Simulation summary

formula	symmetry	case	theory	remark	typical distance from La to the nearest La [Å]	typical distance from La to the nearest Al [Å]	typical distance from Al to the nearest Al [Å]
Al<sub>2</sub>La	Fd-3m, No. 227	antisite mixing between the sublattices, long-range atomic order 0.01, ordered limit 1, random limit 0	DFT-PBEsol	the lattice partly rebuilt itself on relaxing; a cell changed shape, which a film might not allow; not fully relaxed	3.44	3.10	2.66